Si3N4 [P63/m], β-Si3N4-type structure, in tension along [2-1-10], other stresses relaxed by DFT (r2SCAN) -> distance between the Si-N neighbours that the load stretches most (at 0% tensile strain) 1.734 Å, distance between the Si-N neighbours that the load stretches most (at 1% tensile strain) 1.740 Å, distance between the Si-N neighbours that the load stretches most (at 2.5% tensile strain) 1.749 Å, distance between the Si-N neighbours that the load stretches most (at 5% tensile strain) 1.768 Å, distance between the Si-N neighbours that the load stretches most (at 7.5% tensile strain) 1.790 Å, distance between the Si-N neighbours that the load stretches most (at 10% tensile strain) 1.814 Å